Simulation summary

Within HSE06, the C_{N}–O_{i} center in β-Si3N4 (in its lowest form at each charge) (remark: the supercell may bias an open shell's anisotropy; a charge isn't stable at this strain; not checked against measurements) is found to have a ΔE^f (q = 0, hydrostatic, ΔV/V_0 = +1.5%) of -119 meV and an E_form(ε_biax = +2%) − E_form(ε_biax = 0), (001) plane, q = 0 of -269 meV.

The V_{Ti}–H_{i} center in anatase TiO2 (in its lowest form at each charge) was studied in HSE06 (remark: an unsure charge correction; not checked against measurements), where its variation in defect formation energy with Fermi level at the top of the valence band, charge state -3, isotropic volume change of +1.5% equals -92 meV, its formation energy at +2% (001) biaxial strain relative to the unstrained crystal, charge state -3, Fermi level at the valence band maximum equals -582 meV and its change in defect formation energy at +1% strain under uniaxial stress along [100] for charge state -3, most favorable orientation, Fermi level at the VBM equals -105 meV.

Within HSE06, Al on In's site next to N on O's site in bixbyite In2O3 (Ia-3) (in its lowest form at each charge) (remark: a charge isn't stable at this strain; not checked against measurements) is found to have a variation in defect formation energy with Fermi level at the top of the valence band, charge state +1, isotropic volume change of +1.5% of 133 meV and a formation energy relative to the unstrained crystal at +2% biaxial strain in the (001) plane, most stable orientation, defect charge +1, Fermi energy at the valence band edge of 110 meV.

Within HSE06, C on O's site next to Mg on Hf's site in monoclinic HfO2 (P21/c) (in its lowest form at each charge) (remark: the supercell may bias an open shell's anisotropy; a charge isn't stable at this strain; not checked against measurements) is found to have a variation in defect formation energy with Fermi level at the top of the valence band, charge state +1, isotropic volume change of +1.5% of 14 meV and a formation energy at +2% (001) biaxial strain relative to the unstrained crystal, charge state +1, Fermi level at the valence band maximum of -63 meV.

Within HSE06, V_{N} in wurtzite GaN (in its lowest form at each charge) (remark: a charge isn't stable at this strain; not checked against measurements) is found to have a ΔE^f (q = 0, hydrostatic, ΔV/V_0 = +1.5%) of 21 meV and an E_form(ε_biax = +2%) − E_form(ε_biax = 0), (001) plane, q = 0 of 19 meV.

As_{i} in cubic GaAs (in its lowest form at each charge) was studied in HSE06 (remark: a charge isn't stable at this strain), where its ΔE^f (q = 0, hydrostatic, ΔV/V_0 = +1.5%) equals -175 meV, its change in defect formation energy at -2% biaxial strain in the (001) plane, most favorable orientation, charge state 0 equals 228 meV, its change in defect formation energy at +2% biaxial strain in the (001) plane, most favorable orientation, charge state 0 equals -351 meV and its formation energy at +1% strain under [110] uniaxial stress relative to the unstrained crystal, charge state 0, energetically most favourable orientation equals -108 meV.

Fe on Zn's site in wurtzite ZnO (P63mc) (in its lowest form at each charge) was studied in HSE06 (remark: a charge isn't stable at this strain; not checked against measurements), where its ΔE^f (q = 0, hydrostatic, ΔV/V_0 = +1.5%) equals -18 meV and its E_form(ε_biax = +2%) − E_form(ε_biax = 0), (001) plane, q = 0 equals -43 meV.